compound & space group & system & theory & remark & calculated widest DOS gap near the Fermi level E_F [eV] \\
\hline
Pb3Sn2S4Se & C2 & Cu substituting for Pb (site 3 of 3), 1 in 15 & DFT-HSE06 & doubtful: the cells may differ in a second way, such as a distortion that only some of them made, so their differences needn't come from the stated change & 0.541 \\